Calculated properties

According to Tersoff (force field), zinc-blende GaN (F-43m) (+2.4% biaxial strain in the (110) plane) has a strain energy of 15.37 meV/atom and a mean in-plane stress σ∥ (positive = tensile) of 8.791 GPa.

At the r2SCAN+rVV10 level, Hf₂ZrSe₆ (No. 162) (at 1.5 GPa) (remark: without LO-TO splitting) shows an ω_max(Γ) of 238 cm-1.